DFT (r2SCAN) predicts that monoclinic K4LiNb3O10 [Cm] has a largest longitudinal piezoelectric stress coefficient of 3.95 C/m², a largest coupling of a longitudinal thickness vibration of 68.9 %, a largest coupling of a shear thickness vibration of 87.6 %, a largest transverse coefficient e31,f of a clamped film of 6.26 C/m² and a largest harvesting figure e31,f²/ε of 58.9 GPa.
DFT (r2SCAN) gives monoclinic CsSbP2S6 [P2_1] a largest longitudinal piezoelectric stress coefficient of 0.31 C/m², a largest longitudinal piezoelectric strain coefficient of 18.9 pC/N, a largest longitudinal piezoelectric voltage coefficient of 196.8 mV m/N, a largest piezoelectric shear coefficient of 30.1 pC/N, a hydrostatic piezoelectric coefficient of 14.7 pC/N and a largest coupling of a longitudinal thickness vibration of 5.1 %.